[r2SCAN] Mg2SnSiO6 (C2/m, No. 12): formation energy from the elements = -2.49 eV atom⁻¹
[RPA@r2SCAN] Zn2CdTeO6 (R3, No. 146): formation energy from the elements = -1.46 eV atom⁻¹
[MS-B86bl] CdRhNiIn (F-43m): formation energy from the elements = -0.13 eV atom⁻¹
[PBEsol] ScGe2TaO6 (Amm2, No. 38): formation energy from the elements = -2.33 eV atom⁻¹
[HSE06+D3(BJ)] HfZrTiTe6 (P312): formation energy from the elements = -0.94 eV atom⁻¹
[PBEsol] VRuAs (F-43m, No. 216): formation energy from the elements = -0.35 eV atom⁻¹
[r2SCAN] HfZr2Ni (P4/mmm, No. 123): formation energy from the elements = -0.17 eV atom⁻¹
[PET-MAD-S 1.6 (machine-learned potential)] Sn3HgSeTe3 (Amm2, No. 38): formation energy from the elements = -0.25 eV atom⁻¹
[r2SCAN+D3(BJ)-ATM] Sr2CuInO3S (P4/nmm, No. 129): formation energy from the elements = -2.10 eV atom⁻¹
[PET-OMat-S (machine-learned potential)] HfTi2InB (P4/mmm, No. 123): formation energy from the elements = -0.38 eV atom⁻¹
[HSE06] Ba2AgAuAs2 (P-6m2): formation energy from the elements = -0.98 eV atom⁻¹
[r2SCAN+D3(BJ)] CuSiS3 (Pmma, No. 51): formation energy from the elements = -0.51 eV atom⁻¹
[LDA] YTaN2 (P63/mmc, No. 194): formation energy from the elements = -1.88 eV atom⁻¹
[PET-MAD-S 1.6 (machine-learned potential)] HgZn5Te6 (C222, No. 21): formation energy from the elements = -0.53 eV atom⁻¹
[PBEsol] MgCdHgMnO4 (Cm) (remark: not the ground state): formation energy from the elements = -1.30 eV atom⁻¹
[PET-OMAD-S+D3(BJ) (machine-learned potential)] Al7P2As3Sb2 (R3m, No. 160): formation energy from the elements = -0.27 eV atom⁻¹
[r2SCAN] AlSbO4 (P2/c): formation energy from the elements = -2.30 eV atom⁻¹
[r2SCAN] La2CuC (Immm, No. 71): formation energy from the elements = -0.14 eV atom⁻¹
[MS2] BaAl2GaSi (I4mm) (remark: doubtful: it includes the strain energy of another functional's geometry): formation energy from the elements = -0.30 eV atom⁻¹
[AM05] Mg5ZnS2Te4 (P3m1, No. 156): formation energy from the elements = -0.87 eV atom⁻¹
[N12] LuYTa2O8 (P2) (remark: doubtful: it includes the strain energy of another functional's geometry): formation energy from the elements = -3.22 eV atom⁻¹
[r2SCAN] TiRuCoP2 (I-4m2, No. 119): formation energy from the elements = -0.70 eV atom⁻¹
[LDA+SOC] RuRh (P-6m2, No. 187): formation energy from the elements = 0.03 eV atom⁻¹
[HSE06] Mg6Pd2Cu (P-3m1, No. 164): formation energy from the elements = -0.41 eV atom⁻¹
[vdW-DF-cx] LiAgAl2S4 (I-4, No. 82): formation energy from the elements = -1.19 eV atom⁻¹
[r2SCAN] KTl2InBr4 (P2/m, No. 10): formation energy from the elements = -1.25 eV atom⁻¹
[r2SCAN+D3(BJ)-ATM] Nb2SnS2Se4 (P3m1, No. 156): formation energy from the elements = -0.82 eV atom⁻¹
[PBEsol] HfZrCN (P4/mmm, No. 123): formation energy from the elements = -1.51 eV atom⁻¹
[r2SCAN] LiCd2AlSe4 (I-4, No. 82): formation energy from the elements = -1.01 eV atom⁻¹
[HSE06] MgCdSe2 (P-4m2, No. 115): formation energy from the elements = -1.09 eV atom⁻¹
[r2SCAN] Cd3HgSTe3 (P3m1): formation energy from the elements = -0.50 eV atom⁻¹
[AM05] TiPtAl (P63/mmc, No. 194) (remark: doubtful: it includes the strain energy of another functional's geometry): formation energy from the elements = -0.91 eV atom⁻¹